Simulation summary

Crystal, Symmetry, Case, Theory, Remark, Result
sapphire (Al2O3), -, "pair made of Ga substituting for Al and Zr substituting for Al, charge 0, spin 1/2, about C1 symmetry, nucleus: Zr with 6 O at 2.00 to 2.19 Å, part of the defect and with the most spin", r²SCAN on HSE06 geometries, this charge is never the stable one, spin density integrated over the atom's Voronoi cell 0.697 electrons
hexagonal La2O3, "P-3m1, No. 164", "pair made of N substituting for O and an interstitial H atom, charge +1, spin 1/2, on the O site with 6 La at a mean 2.73 Å, about C1 symmetry, nucleus: La with 6 O at 2.27 to 2.69 Å, 1 H at 2.52 Å and 1 N at 2.92 Å, 2.92 Å from the atom with the most spin", DD-PBE0 on HSE06 geometries, this charge is never the stable one, spin density integrated over the atom's Voronoi cell 0.010 electrons
HfSiO4, I41/amd, "F on O's site next to a vacancy of Hf, charge 0, spin 1/2, about C1 symmetry, nucleus: Hf with 8 O at 1.97 to 2.39 Å, 2.39 Å from the atom with the most spin", r²SCAN on HSE06 geometries, this charge is never the stable one, spin density integrated over the atom's Voronoi cell -0.008 electrons
AlN, -, "pair made of C substituting for N and Ca substituting for Al, charge +1, spin 1/2, about Cs symmetry, nucleus: Al with 4 N at 1.85 to 1.91 Å, 1.91 Å from the atom with the most spin, mean of 2 alike", DFT-HSE06, this charge is never the stable one, spin density integrated over the atom's Voronoi cell -0.005 electrons; s-orbital spin population in the atom's PAW sphere -0.003 electrons; integrated p spin density inside the atomic PAW sphere -0.006 electrons; atomic d spin population ρ_d (PAW sphere) 0.003 electrons
monoclinic HfO2, "P21/c, No. 14", "pair made of In substituting for Hf and Ta substituting for Hf, charge +1, spin 1/2, about C1 symmetry, nucleus: Hf with 7 O at 2.04 to 2.23 Å, 2.23 Å from the atom with the most spin", r²SCAN on HSE06 geometries, -, spin density integrated over the atom's Voronoi cell -0.012 electrons
3C-CSi, "F-43m, No. 216", "pair made of Al substituting for Si and a C vacancy, 3C polytype, charge 0, spin 1/2, about Cs symmetry, nucleus: Si with 3 C at 1.86 to 1.91 Å, 3.22 Å from the atom with the most spin, mean of 2 alike", DD-PBE0 on HSE06 geometries, -, spin density integrated over the atom's Voronoi cell 0.107 electrons
Si, -, "pair made of a substitutional Se impurity and an interstitial H atom, charge 0, spin 1/2, about C3v symmetry, nucleus: Si with 4 Si at 2.36 Å, 5.86 Å from the atom with the most spin, mean of 6 alike", DFT-HSE06, the cell is far too small for this state, spin density integrated over the atom's Voronoi cell 0.009 electrons; s-orbital spin population in the atom's PAW sphere 0.002 electrons; integrated p spin density inside the atomic PAW sphere 0.001 electrons
monoclinic O2Zr, -, "pair made of Cl substituting for O and F substituting for O, charge +1, spin 1/2, on the O site with 3 Zr at a mean 2.09 Å and the O site with 3 Zr at a mean 2.09 Å, about C1 symmetry, nucleus: Zr with 7 O at 2.05 to 2.26 Å, 3.23 Å from the atom with the most spin", PBEsol on HSE06 geometries, -, spin density integrated over the atom's Voronoi cell 0.063 electrons